Simulation summary

Nb₃O₈V in C2/m by r²SCAN (remark: doubtful: two programs disagree under PBEsol) → formation energy referenced to the Cmcm phases of VO₂ and NbO₂ -84.64 meV atom⁻¹
NbO₈V₃ in C2/m by r²SCAN-L (remark: doubtful: it includes the strain energy of another functional's geometry) → formation energy referenced to the Cmcm phases of VO₂ and NbO₂ -22.86 meV atom⁻¹
NbO₄V in Cmcm by GGA-PBEsol (remark: doubtful: two programs disagree under PBEsol) → formation energy referenced to the Cmcm phases of VO₂ and NbO₂ -44.8 meV atom⁻¹